Al3NPAs (P3m1, trigonal) | DFT (PBEsol) | theoretical band gap E_g 0.00 eV
Mn2Fe2PtNi3 (Amm2) | DFT (PBEsol) | a-axis length 2.630 Å | b lattice parameter 13.96 Å | length of lattice vector c 5.160 Å | volumetric mass density 10.39 g cm⁻³ | mean nearest-neighbour (NN) spacing 2.495 Å | shortest center-to-vertex distance in the Mn coordination polyhedron 2.486 Å